Crystal, Space group, Case, Theory, Remark, Theoretical bandgap [eV], experimental value
monoclinic silver palladium bromide (Ag2PdBr6), "C2/m, monoclinic", -, hybrid DFT (HSE06), -, 0.54, -
hexagonal F3H3O3Y2, "P-6, hexagonal", -, evGW0, -, 8.97, -
monoclinic calcium iron sulfide (CaFe2S4), "C2/c, monoclinic", -, DFT (r2SCAN), -, 1.11, -
TiAs2Se2S3, C2, -, hybrid DFT (HSE06), -, 0.91, -
monoclinic tungsten oxydichloride, "C2/m, monoclinic", without spin polarization, r²SCAN+rVV10, -, 0.00, -
orthorhombic Ge2K2O9Pb2, "Cmcm, orthorhombic", -, DFT (r2SCAN), -, 1.67, -
tetragonal Ho5In3 intermetallic, "I4/mcm, tetragonal", -, DFT (r2SCAN), 4f levels left out, 0.00, -
hexagonal GdGaAl intermetallic, "P-6m2, hexagonal", -, DFT (r2SCAN), -, 0.00, -
rhombohedral Ca4P2Te, "R-3m, rhombohedral", -, hybrid DFT (HSE06), -, 2.13, -
MoCoB, P-62m, -, DFT (r2SCAN), -, 0.00, -
ZrTcSi, P-62m, -, DFT (r2SCAN), -, 0.00, -
orthorhombic BClN2Sr2, "Pnma, orthorhombic", -, evGW0, -, 4.95, -
Ge2As4Te3, P-3m1, -, r²SCAN+D4, -, 0.06, -
hexagonal lithium iodide, "P6_3/mmc, hexagonal", -, hybrid DFT (HSE06), -, 5.25, LiI (Fm-3m): band gap 5.9 eV
Tl2HgF6, R-3m, -, hybrid DFT (HSE06), -, 2.22, -
orthorhombic rubidium cadmium tin phosphide (RbCd2SnP3), "Ama2, orthorhombic", without spin polarization, DFT (r2SCAN), -, 0.05, -
trigonal magnesium tantalum oxide (Mg3Ta6O11), "P-3m1, trigonal", -, hybrid DFT (HSE06), -, 1.35, -
AgBiSn2Se4, P2/m, -, HSEsol, -, 0.00, -
orthorhombic hafnium zirconium nitride (HfZrN3), "Pbam, orthorhombic", -, hybrid DFT (HSE06), -, 2.35, -
rhombohedral sodium barium tungsten oxide (Na2BaW2O8), "R-3, rhombohedral", -, hybrid DFT (HSE06), -, 6.67, -
monoclinic AlN6P2Ta, "C2/c, monoclinic", -, hybrid DFT (HSE06), -, 2.16, -
orthorhombic Cl4Co3O, "I2_12_12_1, orthorhombic", -, r²SCAN+U, -, 3.19, -
PbSiO3, Pcca, -, DFT (r2SCAN), -, 3.64, -
SiBO3F, P21, -, r²SCAN+rVV10, -, 7.35, -